compound	symmetry	case	theory	remark	result
aqueous cleavage of the Si-O bond of Si(OH)3-OH by water (helped by F⁻)	-	plus 3 explicit H2O, etchant conc. 1 M, proceeding associatively	ωB97M-V/C-PCM//B3LYP-D4	this method missed its lab check	effective activation Gibbs energy at 25 °C (maximum rise above the lowest preceding minimum, reactants included) 81.1 kJ mol⁻¹; log10 of the Eyring rate constant per bond (s⁻¹) at 25 °C and 1 M etchant -1.4
4H-SiC	P63mc	P on Si's site next to a vacancy of Si, on the hexagonal site of Si and the quasi-cubic site of Si, net spin 3 μB at charge 0 and 2 μB at charge -1, in a metastable form at charge -1	HSE06	the spin is unsure; such values missed their lab check	photoluminescence linewidth at 0 K for recombination of a conduction-band electron with the defect in charge state 0 0.33 eV; spectral width of the emission at T = 0 K (h⁺ capture, initial q = -1) 0.35 eV
indium cluster (n = 2) on a bare WC(0001) substrate with an tungsten-terminated surface	-	unreacted on the surface	r2SCAN+rVV10	this method missed its lab check	E_upright/heaped − E_flat 1.67 eV
Pt(CH2CHCH2)2 adsorbed on Si-terminated PtSi(011) (axes b < a < c) precovered with 3.8 N(CH3)2 per nm²	-	simulation cell of 1.58 nm² in the surface plane	rev-vdW-DF2	-	shortest adsorbate-to-substrate Pt–Si bond distance 2.35 Å; minimum Pt-Pt bond length between adsorbate and surface 2.70 Å; shortest adsorbate-to-substrate C–Si bond distance 1.91 Å; longest Pt–C bond in the adsorbed species 2.33 Å; maximum C–C bond distance in the adsorbate 1.49 Å
Ca-Nb co-doped wurtzite GaN with 33.3% Ca and 16.7% Nb on the cation sites	-	zero stress, one Ga24Ca16Nb8N48 SQS supercell, best unconstrained minimum-energy path found for switching 48 f.u.	LDA	not checked against measurements	polarisation switching barrier 43.9 meV per formula unit
heavily doped CdTe (F-43m) with 6.25% substitution of Te by Sb ([Sb] = 9.0×10²⁰ cm⁻³)	-	periodic impurity array (q = 0), undoped r2SCAN+rVV10 latt. params., w/o SOC	TASK on r2SCAN geometries	not checked against measurements	E_VBM − EF of the pure host at equal hole concentration with a homogeneous compensating background charge 0.198 eV
hydroxylated monoclinic HfO2(001) (bridging OH density 7.6 nm⁻²)	-	band of the bend of OH bonded to two Hf (the 2nd highest in wavenumber of 3 such; 4 modes per cell), lateral cell size 1.1 nm²	HSE06-D3(BJ)	not checked against measurements	out-of-plane IR intensity per cell 79 km/mol
product complex of the gas-phase abstraction Ru(Me-amd)2(CO)2 + OH → Ru(CH3NC(CH2)NCH3)(Me-amd)(CO)2 + H2O	-	doublet; Me-amd: N,N'-dimethylacetamidinate	PW6B95-D3(BJ)//ωB97X-D3(BJ)	not checked against measurements	enthalpy minus the summed enthalpies of the isolated reactants, all at 298 K -114.5 kJ mol⁻¹